Calculations on Mg2SnGeO6 [R3] with PBE+D3(BJ) yield a hole conductivity effective mass (directional harmonic mean) of 2.207 m_0, a maximum phonon frequency at Γ (simulation cell) of 641.9 cm-1 and a mixing energy relative to MgGeO3 and MgSnO3 in the R32 structure of -1.358 meV per atom. With PW91, we obtain for Cu3AgBr4 [P-43m, #215] a hole conductivity effective mass (directional harmonic mean) of 0.453 m_0.